First-principles data

crystal & case & theory & remark & formation energy of the defect in the +1 charge state [eV] & formation energy of the defect in the -1 charge state [eV] \\
\hline
substitutional N on the O site in amorphous Ga-Zn-O (Ga:Zn = 5:1) & at an O site originally bonded to Ga at 1.84 Å, Ga at 1.92 Å, Ga at 1.96 Å, Fermi level at the conduction band minimum, against ½N2 and ½O2 & HISS & a learned potential made the glass; not checked against measurements, and a related check on crystals missed; one site in one model & 7.26 & 3.17 \\